compound & symmetry & functional & result \\
\hline
V4Mo3Ru & P4/mmm & r2SCAN meta-GGA & C_abs/V of a small sphere in water (400–700 nm) 9.1 μm²/μm³; C_abs/V of a small sphere in water (700–1350 nm) 3.6 μm²/μm³ \\
HfNbIr6 & P4/mmm & r2SCAN meta-GGA & Im ε_inter at ħω = 0.5 eV 32; Im ε_inter at ħω = 0.75 eV 26; Im ε_inter at ħω = 1 eV 30; Im ε_inter at ħω = 1.25 eV 38; Im ε_inter at ħω = 1.5 eV 23; Im ε_inter at ħω = 2 eV 25 \\
Li2SrHgF8 & P-1 & HSE06 hybrid DFT & theoretical bandgap 1.54 eV \\
C10H6N4O5Zn & P-1 & r2SCAN+rVV10 shifted to the HSE06 gap & refractive index at 589 nm in a direction 30° from the a axis 1.60; refractive index for 589 nm light polarised at an angle of 64° to the b-axis 2.31; index of refraction at 589 nm for light polarized 28° from the c-axis 2.31 \\
Mg3Ag13 & P4mm & r2SCAN meta-GGA & C_abs/V of a small sphere in water (400–700 nm) 34 μm²/μm³; C_abs/V of a small sphere in water (700–1350 nm) 0.59 μm²/μm³ \\
K4CuAuSb2 & C2/m & r2SCAN+rVV10 shifted to the HSE06 gap & n_∞ 2.66; high-frequency relative permittivity 7.06; n(589 nm) 3.39; long-wavelength birefringence 0.636; Δn(589 nm) 1.180; lowest photon energy with direct absorption coefficient α_dir ≥ 1 μm⁻¹ 2.06 eV \\
LaCoSn5 & P4/mmm & r2SCAN meta-GGA & d ln μ/d ln V of the magnetic moment μ 4.38; B 63.6 GPa \\
Na(BF4)2 & C2/m & HSE06 hybrid DFT & theoretical lowest direct bandgap 2.83 eV \\
InCrI6 & C2 & r2SCAN+U+rVV10 & zz component of the In electric-field-gradient tensor in its principal axis system 0.60 ×10²¹ V/m²; In quadrupolar asymmetry parameter η_Q 0.59; absolute value of the nuclear quadrupole coupling constant of indium 11.3 MHz; highest pure quadrupole resonance frequency of indium 1.83 MHz; zz component of the Cr electric-field-gradient tensor in its principal axis system -0.31 ×10²¹ V/m²; Cr quadrupolar asymmetry parameter η_Q 0.29 \\
Sc2Ni2Sn & Immm & r2SCAN meta-GGA & Im ε_inter at ħω = 0.5 eV 39; Im ε_inter at ħω = 0.75 eV 30; Im ε_inter at ħω = 1 eV 36; Im ε_inter at ħω = 1.25 eV 25; Im ε_inter at ħω = 1.5 eV 19; Im ε_inter at ħω = 2 eV 20 \\
Ta2MoGa & P4/mmm & r2SCAN meta-GGA & occupation n_5d per Ta atom 3.9; occupied Ta 5d band centre relative to E_F -2.58 eV; occupation n_4d per Mo atom 5.3; occupied Mo 4d band centre relative to E_F -2.60 eV; occupation n_4s per Ga atom 1.1; occupied Ga 4s band centre relative to E_F -7.58 eV \\
RhCuAl2 & Cmme & r2SCAN meta-GGA & occupation n_4d per Rh atom 8.5; occupied Rh 4d band centre relative to E_F -3.66 eV; occupation n_3d per Cu atom 9.7; occupied Cu 3d band centre relative to E_F -4.07 eV; occupation n_3p per Al atom 2.3; occupied Al 3p band centre relative to E_F -4.78 eV \\
ScPtIn2 & Cmcm & r2SCAN meta-GGA & total DOS at the Fermi energy calculated with SOC 0.42 per eV per atom \\
C3H9Cl2CuNO2 & P21/c & r2SCAN+rVV10 & magnetization M 0.06 μB/atom \\
ScAs3O9 & Cc & r2SCAN meta-GGA & Pugh's ratio B/G 1.36; longitudinal sound velocity 4.66 km/s; transverse acoustic velocity 2.84 km/s; average sound velocity 3.13 km/s; Debye temperature 380 K; lower limit of lattice thermal conductivity 0.96 W/(m·K) \\
C32H30Si2 & P-1 & r2SCAN+rVV10 & pressure coefficient of the band gap dE_g/dP -89.6 meV/GPa; theoretical band gap volume deformation potential 0.79 eV; theoretical a_V (lowest direct gap) 1.38 eV; B 8.8 GPa \\
K6HBr5 & C2/m & r2SCAN+rVV10 & electron effective mass m_e* at 5° to [101] 0.97 m0; electron effective mass m_e* at 5° to [10−1] 1.1 m0; effective mass of electrons along the crystallographic b axis 1.2 m0 \\
V3Mo2Au & P4/mmm & r2SCAN meta-GGA & V–Mo nearest-neighbor distance 2.60 Å; V–Au nearest-neighbor distance 2.78 Å \\
Pd8GaSe2 & P-1 & r2SCAN meta-GGA & N_4d(E_F) of Pd in states/(eV·Pd atom) 0.36; N_4s(E_F) of Ga in states/(eV·Ga atom) 0.070; N_4p(E_F) of Ga in states/(eV·Ga atom) 0.27; N_4p(E_F) of Se in states/(eV·Se atom) 0.55 \\
Sr2Ag4SbAs3 & P-4m2 & r2SCAN meta-GGA & real dielectric function ε_1(633 nm) 6.3; optical dielectric constant (imaginary part, 633 nm) 5.7 \\
Ti4Mn3Ru & P4/mmm & r2SCAN meta-GGA & volume 14.0 Å3/atom \\
Ca3MgNi & C2/m & r2SCAN meta-GGA & magnetization M 0.00 μB/atom \\
Sr3Ga3Ge2TaO14 & P321 & r2SCAN meta-GGA & zz component of the Sr electric-field-gradient tensor in its principal axis system 3.92 ×10²¹ V/m²; Sr quadrupolar asymmetry parameter η_Q 0.59; absolute value of the nuclear quadrupole coupling constant of strontium 28.9 MHz; highest pure quadrupole resonance frequency of strontium 4.68 MHz; zz component of the Ga electric-field-gradient tensor in its principal axis system -5.88 ×10²¹ V/m²; Ga quadrupolar asymmetry parameter η_Q 0.02 \\
BaCaBiH & P4/nmm & r2SCAN+rVV10 & ΔE_hull 77 meV atom⁻¹; cohesive energy per atom 3.26 eV/atom; crystal density 5.37 g/cm3; spin-orbit-corrected formation energy per atom -0.918 eV/atom \\
Y8CAs3Se4 & R-3m & r2SCAN meta-GGA & unscreened plasma frequency 3.87 eV; Fermi velocity v_F (rms) 6.45 ×10⁵ m/s; product of resistivity and mean free path 22.1 ×10⁻¹⁶ Ω m²; lowest plasma frequency ω_p 3.58 eV; ħω_p (max) 4.00 eV; best-axis ρλ 20.8 ×10⁻¹⁶ Ω m² \\
ordered VBr2.5Cl0.5 & P1 & r2SCAN+U+rVV10 & electron effective mass m_n* (density of states) 9.4 m0; effective conduction band density of states (300 K) 7.2e+20 cm⁻³; CB1–CB2 separation within the CBM spin channel 0.01 eV; m_h 14 m0; hole DOS effective mass 15 m0; VB effective density of states at 300 K 1.4e+21 cm⁻³ \\
Cs3TmY2S6 & C2/m & r2SCAN+rVV10 & ΔE_f -2.18 eV/atom \\
Y2Ru2Ga2C & C2/m & r2SCAN meta-GGA & average interband contribution to Im(ε) in the 800–2500 nm range 23 \\
MgZrN2 & Pnma & r2SCAN meta-GGA & average QTAIM atomic volume of Mg 5.1 Å³; average QTAIM atomic volume of Zr 11.8 Å³; average QTAIM atomic volume of N 18.1 Å³ \\
Ti4In5Al2 & P2/m & r2SCAN meta-GGA & zz component of the Al electric-field-gradient tensor in its principal axis system -1.36 ×10²¹ V/m²; Al quadrupolar asymmetry parameter η_Q 0.45; absolute value of the nuclear quadrupole coupling constant of aluminum 4.84 MHz; highest pure quadrupole resonance frequency of aluminum 1.40 MHz \\
La3CuSn2 & Pnma & r2SCAN meta-GGA & occupation n_5s per Sn atom 1.4; occupied Sn 5s band centre relative to E_F -7.23 eV; occupation n_5p per Sn atom 3.1; occupied Sn 5p band centre relative to E_F -1.74 eV \\
RbBa2USe5 & Immm & r2SCAN+rVV10 & effective mass of electrons 5.80 m0 \\